Formula, Case, Theory, Remark, Work function [eV]
Cu7Ag, "(100) surface slab, t ≈ 7 Å, outermost Ag atoms replaced with Rh", mBEEF, -, 4.57
M-fergusonite NbTbO4, "(010) surface plane, 11.0 Å thick film", DFT (PBEsol), "doubtful: the run may have ended in a false, metastable or unconverged electronic or spin state", 5.03